Simulation summary

Compound & Space group & System & Theory & Vacuum work function [eV] \\
\hline
VWAsP & Pmn21 & (100) surface, 9.8 Å film & SG4 & 4.40 \\